We ran GFN1-xTB (tight binding) on a neutral Se vacancy (site 1 of 3) in NbMo3S5Se3 (space group P3m1) (36-atom cell) and found that its density of states within about 0.4 eV of the Fermi energy is 0.334 states/eV per atom.
We ran DFT (PBE) on a Li_Ru center in Heusler TiRu2Al (1 in 16) (remark: doubtful) and found that its density of states within about 0.4 eV of the Fermi energy is 0.631 states/eV per atom.